{"formula": "Na3MnH6", "sg": "R-3", "case": "-2.4% biaxial strain in the (11-20) plane", "xc": "HSE06 hybrid DFT", "c [Å]": 12.56, "mass per unit volume [g/cm3]": 2.077, "mean nearest-neighbour distance [Å]": 1.829, "shortest center-to-vertex distance in the Na coordination polyhedron [Å]": 2.144, "distance from sodium to the furthest atom in its first coordination sphere [Å]": 3.110, "out-of-plane strain normal to (11-20) [%]": 1.452}
{"formula": "Ag2CdGeS4", "sg": "I-42m", "case": "+2% uniaxial strain along [100]", "xc": "HSE06 hybrid DFT", "c [Å]": 11.70, "mass per unit volume [g/cm3]": 4.705, "mean nearest-neighbour distance [Å]": 2.359, "shortest center-to-vertex distance in the S coordination polyhedron [Å]": 2.235, "distance from sulfur to the furthest atom in its first coordination sphere [Å]": 2.577, "average lateral strain [%]": -0.821, "experimental value": "unstrained Ag2CdGeS4 (orthorhombic, Pmn2_1, Pmn21): density 4.8334 g/cm³ (X-ray density)"}
{"formula": "SnSiO4", "sg": "I-4", "case": "-1.2% uniaxial strain along [100]", "xc": "HSE06 hybrid DFT", "c [Å]": 7.884, "mass per unit volume [g/cm3]": 3.195, "mean nearest-neighbour distance [Å]": 1.672, "shortest center-to-vertex distance in the O coordination polyhedron [Å]": 1.621, "distance from oxygen to the furthest atom in its first coordination sphere [Å]": 1.622, "average lateral strain [%]": 0.117}
{"formula": "GeSi3", "sg": "I-42d", "case": "-1.5% uniaxial strain along [100]", "xc": "HSE06 hybrid DFT", "c [Å]": 11.03, "mass per unit volume [g/cm3]": 3.164, "mean nearest-neighbour distance [Å]": 2.363, "shortest center-to-vertex distance in the Ge coordination polyhedron [Å]": 2.397, "distance from germanium to the furthest atom in its first coordination sphere [Å]": 2.397, "average lateral strain [%]": 0.413}